Computed values

Calculations on manganese aluminum (P4/mmm) (at 5 GPa) with HISS yield a theoretical electronic band gap of 0.00 eV.